Q: What does PBEsol+DMFT at 600 K with a fixed double counting, paramagnetic give for monoclinic NeV2S4 (C2/m) (double counting: fixed, kelvin: 600)?
A: The DMFT spectral gap in the paramagnetic state is 0.0 eV, the effective mass enhancement from dynamical mean-field theory is 1.5, the electronic specific heat coefficient γ per formula unit from dynamical mean-field theory is 23.5 mJ/(mol K²), the maximum persistent local magnetic moment along one axis in the paramagnetic state (DMFT) is 0.5 Bohr magnetons and the largest instantaneous local magnetic moment along one axis from DMFT is 1.85 Bohr magnetons.

Q: What does r²SCAN give for monoclinic K4AuTlSn3 (Cc)?
A: The calculated minimum direct band gap is 0.71 eV.

Q: What does r²SCAN give for tetragonal KCo2AsTe (I4mm)?
A: The max. atomic moment is 1.34 Bohr magnetons, the volume magnetization μ_0M is 0.00 T, the magnitude of the spin polarisation of the Fermi-level density of states is 0.0 % and the lowest energy among non-FM spin configurations, referenced to FM is -24 meV per magnetic atom.

Q: What does HSE give for KLu2SbTe2 (P-3m1)?
A: The calculated band-gap energy is 0.75 eV.

Task: estimate the r²SCAN result for tetragonal SrOs4Si4 (P4_2/nmc).
Answer: mean atomic volume 16.0 Å3/atom

Q: What does r2SCAN (on a learned potential's structures, which DFT didn't relax again where its forces were small, with any size correction from that potential's own relaxations) give for Li2GeO3 (Cmc21) (ion: Li, by: vacancy, directions: 1)?
A: The lithium vacancy migration energy is 0.32 eV.

Task: estimate the r²SCAN result for trigonal CaAgI3 (P-3m1).
Answer: magnetic moment per atom 0.00 Bohr magnetons per atom

Q: What does GGA-PBE give for NaLiS (P4/nmm)?
A: The density is 1.93 g/cm3, the decomposition energy ΔE_d (compound minus competing phases) is -6 meV per atom and the E_coh is 3.14 eV atom⁻¹.